Calculated properties

Task: estimate the HSE06 result for ordered AlP$_{0.5}$As$_{0.5}$ (R-3m).
Answer: calculated smallest valence-to-conduction band gap at the same k-point 1.253 eV